Simulation summary

HISS gives interstitial O near the interface of SiO$_2$ on Si$_{0.75}$Ge$_{0.25}$(001) strained to Si (1.8 Å into the Si0.75Ge0.25 from interface 1, bonded to 2 Si at charge 0, bonded to 2 Si at charge -2) (remark: one site in one model; shallow levels aren't counted; the defect moves or rebonds away from this site) a stable charge state across the Si$_{0.75}$Ge$_{0.25}$ band gap of 0.00 e. r²SCAN predicts that B on Si's site with added H near the interface of pseudomorphic Si0.75Ge0.25 on Si(001) (0.7 Å into the Si0.75Ge0.25 from interface 1) (remark: one site in one model; shallow levels aren't counted) has a stable charge state across the Si$_{0.75}$Ge$_{0.25}$ band gap of 0.00 e. HISS gives an O vacancy with 2 H atoms added near the interface of a HfO$_2$/SiO$_2$ gate stack on Si$_{0.75}$Ge$_{0.25}$(001) strained to Si (0.9 Å into the amorphous SiO2 from interface 1, the upper (001) face of Si0.75Ge0.25 against SiO2) (remark: one site in one model; shallow levels aren't counted) a stable charge state across the Si$_{0.75}$Ge$_{0.25}$ band gap of 0.00 e.